DFT results

otherwise Cl-covered Si(001)-2×1, reaction C2H4(g) → C2H4* (addition to dangling bonds; one C atom bonds to each site) at the two atoms of one dimer (bare Si and bare Si), 2.36 nm² cell by rev-vdW-DF2//r2SCAN+rVV10 (remark: r2SCAN+rVV10 missed its lab check on barriers) -> forward barrier from the adsorbed state 0.07 eV, ETS relative to the separated reactants -0.89 eV, reverse activation energy 1.50 eV
amorphous SiO2 surface bearing 4.1 OH groups per nm², reaction O-H* + SiH2I2 → O-SiH2I* + HI (first ligand exchange), in-plane supercell area 1.45 nm² by r2SCAN+rVV10 (remark: this method missed its lab check on barriers; one patch of a glass that a learned potential made) -> Ea (relative to the adsorbed state) 0.87 eV, transition state energy with respect to the isolated reactants 0.17 eV, reverse activation energy from the adsorbed products 0.81 eV, overall kinetic barrier for reaction and desorption (largest cumulative climb between any state and a later one) 0.87 eV
otherwise H-covered Ge(001)-2×1, reaction SnH3* → SnH* + H2(g) (elimination from an adsorbed fragment; the group's H leaves with one of its own H atoms) at the two atoms of one dimer (Ge-SnH3 and Ge-H), 2.56 nm² cell by ωB97M-V//r2SCAN+rVV10 (remark: not checked against measurements; a higher saddle may lie on the way; a lower path may exist; the surface rearranged as it relaxed) -> reaction barrier 1.59 eV, reverse activation energy from the adsorbed products 1.01 eV
bare Ru(0001), reaction [C2H3O2]* + Hf(NO3)4 → NO3* + [C2H3O2]Hf(NO3)3* at a full inhibitor layer of acetic acid (bound by AcOH → C2H3O2* + ½ H2; 7.6 per nm²), 1.57 nm² cell by r2SCAN+rVV10 (remark: not checked against measurements; an inhibitor lifts off the surface, over an unknown barrier; an unconfirmed saddle; the adsorbed precursor is ionized, so this holds only at about one per cell) -> activation energy Ea referenced to the adsorbed state 0.69 eV
pristine TiN(100), reaction Si(nPr)(OMe)3 → Si(nPr)(OMe)2* + OMe* (Si(nPr)(OMe)3 = trimethoxy(propyl)silane), in-plane cell area 1.16 nm² by optB88-vdW//r2SCAN+rVV10 (remark: r2SCAN+rVV10 missed its lab check on barriers; crowded by its periodic images) -> activation energy Ea referenced to the adsorbed state 0.83 eV, TS energy relative to separated reactants -1.30 eV
a-Si3N4 with 4.3 NH2/nm² and 4.3 NH/nm², reaction Mo(cht)(CO)3 → Mo(cht)(CO)2* + CO (Mo(cht)(CO)3 = tricarbonyl(cycloheptatriene)molybdenum), in-plane cell area 1.16 nm² by r2SCAN+rVV10 (remark: this method missed its lab check on barriers; its edge-sharing tetrahedra may be unusually reactive; one patch of a glass that a learned potential made; the slab has a lower form) -> activation energy Ea referenced to the adsorbed state 1.49 eV, TS energy relative to separated reactants 0.57 eV
a-Al2O3 with an OH site density of 7.2 sites/nm², reaction CF3C2H4SH → C3H4F3S* + H* (by S-H scission), in-plane cell area 1.11 nm² by ωB97M-V//r2SCAN+rVV10 (remark: r2SCAN+rVV10 missed its lab check on barriers; a lower path may exist; one patch of a glass that a learned potential made; the slab has a lower form) -> activation energy Ea referenced to the adsorbed state 1.06 eV, TS energy relative to separated reactants 0.04 eV
hydrogen-terminated (100) surface of Si0.5Ge0.5 (2×1 reconstruction, one H per dimer atom), reaction Si-H* + SiMe3(NMe2) → Si-SiMe3* + HNMe2 (ligand exchange on a hydrogen-ended surface), in-plane supercell area 1.22 nm² by HSE06-D3(BJ)//r2SCAN+rVV10 (remark: not checked against measurements; one random arrangement of the alloy) -> Ea (relative to the adsorbed state) 1.12 eV, transition state energy with respect to the isolated reactants 0.55 eV, reverse activation energy from the adsorbed products 1.07 eV, overall kinetic barrier for reaction and desorption (largest cumulative climb between any state and a later one) 1.12 eV
bare a-HfO2 slab, ligand transfer O* + Hacnac → O-H* + acnac* (acnac = 4-iminopent-2-en-2-olate), which hands acnac to a top Hf atom (originally bonded to 5 O), 1.19 nm² slab cell by RPBE//r2SCAN+rVV10 (remark: not checked against measurements; one patch of a glass that a learned potential made) -> activation energy Ea, referenced to the adsorbed state 0.18 eV, TS energy relative to separated reactants -0.71 eV, reverse activation energy 0.04 eV
vicinal 4H-SiC(000-1) surface with bilayer steps and H termination, reaction SiHCl(g) + H* → SiH2Cl* (insertion in a surface bond) at a surface Si atom at a step's edge, in-plane supercell area 2.62 nm² by r2SCAN+rVV10 (remark: not checked against measurements) -> Ea (relative to the adsorbed state) 0.40 eV, transition state energy with respect to the isolated reactants -0.53 eV, reverse activation energy 1.65 eV
Cu2O(100) with 5.6 bridging OH/nm² (model of native copper oxide), reaction C6H6N* + H* → aniline at a full inhibitor layer of aniline (bound by aniline + OH* → C6H6N* + H2O; 4.2 per nm²), in-plane cell area 1.43 nm² by r2SCAN+rVV10 (remark: this method missed its lab check on layers' densities and losses; a higher saddle may lie on the way) -> activation energy barrier 1.44 eV